{"compound": "surface reaction Si2H6(ads) → SiH3SiH2(ads) + H(ads) on Ni/Si-terminated NiSi(111) initially covered with PF3 at 2.6 per nm²", "system": "1.16 nm² cell", "method": "RPBE//rev-vdW-DF2", "remark": "the layer rearranges into a higher form than its reference, and a lower one may exist", "reverse barrier height, Eb,rev, from products at infinite separation on the surface [eV]": 1.78}
{"compound": "wurtzite AlN", "system": "(Va_Al + Zr_Al) complex, charge 0, spin 1, about Cs symmetry, nucleus: N with 4 Al at 1.88 to 1.90 Å, 2.91 Å from the atom with the most spin, mean of 2 alike", "method": "r2SCAN on HSE06 geometries", "¹⁴N nuclear quadrupole coupling constant [MHz]": -0.07, "Voronoi spin population of the atom [electrons]": 0.036}
{"compound": "m-HfO2", "system": "Ir_Hf, charge +2, spin 3/2, about C1 symmetry, nucleus: O with 1 Ir at 1.99 Å and 3 Hf at 2.21 to 2.40 Å, 1.99 Å from the atom with the most spin", "method": "DD-PBE0 on HSE06 geometries", "remark": "the ground state is unsure", "isotropic ¹⁷O hyperfine constant A_iso [MHz]": -4.31, "uniaxial hyperfine constant b of the oxygen-17 nucleus (A∥ = a + 2b) [MHz]": 4.28, "CQ(¹⁷O) [MHz]": -4.98, "Voronoi spin population of the atom [electrons]": 0.133}
{"compound": "GaAlAs2 (P-4m2) with C on 3.12% of the As sites (6.8×10²⁰ cm⁻³)", "system": "ordered alloy, periodic array of neutral dopants, at the undoped r2SCAN lattice, no spin-orbit coupling", "method": "HSE06 on r2SCAN geometries", "remark": "not checked against measurements", "free-hole density normalized to the dopant density (p/N_dop)": 1, "calculated energy gap of the pure host crystal [eV]": 1.825}
{"compound": "4H-SiC", "system": "Al_C, on the quasi-cubic site of C, net spin 2 μB at charge +3 and 1 μB at charge +2", "method": "r2SCAN meta-GGA", "remark": "the spin is unsure; the same atoms are lower as another defect; such values missed their lab check", "energy released on relaxing charge state +3 from the equilibrium geometry of charge state +2 to its own [eV]": 0.40, "Huang–Rhys factor in charge state +3, starting from the geometry of charge state +2": 7.5, "1D effective phonon energy ħΩ, charge +3, +3/+2 CCD [meV]": 46, "energy released on relaxing charge state +2 from the equilibrium geometry of charge state +3 to its own [eV]": 0.43, "Huang–Rhys factor in charge state +2, starting from the geometry of charge state +3": 7.6, "1D effective phonon energy ħΩ, charge +2, +3/+2 CCD [meV]": 49}
{"compound": "aqueous species Ge(C3H2O4)2(OH)2²⁻", "system": "octahedral, singlet, ligand bound by 4 carboxyl O; ligand, in any protonation state: malonate", "method": "B3LYP-D4/C-PCM with no outer waters", "shortest Ge–O(carboxyl) bond length [Å]": 1.941, "longest bond distance between Ge and a carboxyl O of the ligand [Å]": 1.960, "shortest germanium–hydroxide bond length [Å]": 1.835, "longest Ge–O(hydroxo) distance [Å]": 1.841}
{"compound": "interstitial O in amorphous In-Ga-Zn oxide (In:Ga:Zn = 3:1:2)", "system": "at a site where it rests at charge 0 as a peroxide ion, with O bonded to Zn at 1.93 Å, In at 2.44 Å, and O bonded to In at 2.27 Å, In at 2.31 Å, In at 2.32 Å", "method": "HSE06 (relaxed in HSE06)", "remark": "a learned potential made the glass; not checked against measurements, and a related check on crystals missed; one site in one model; includes a lasting rearrangement of the glass; a lower form of another sort isn't counted", "acceptor level (0/−1) below Ec [eV]": 0.64, "double acceptor level (−1/−2) below Ec [eV]": 1.56, "acceptor level (0/−1) above Ev [eV]": 1.73, "double acceptor level (−1/−2) above Ev [eV]": 0.80}
{"compound": "the gas-phase dissociative ionization e⁻ + SeMePh → SePh + CH3⁺ + 2 e⁻", "method": "ωB97M-V//ωB97X-D3(BJ)", "remark": "not checked against measurements", "thermochemical onset at 0 K [eV]": 12.21}